## PdInSn (space group F-43m)
hybrid DFT (HSE06) results
elastic constant C44: 30.85 GPa
Poisson's ratio (Voigt–Reuss–Hill average): 0.343
longitudinal wave speed c_L in a polycrystal: 3.793 km s⁻¹
transverse elastic wave velocity in the polycrystal: 1.854 km s⁻¹
Θ_D (elastic): 220.9 K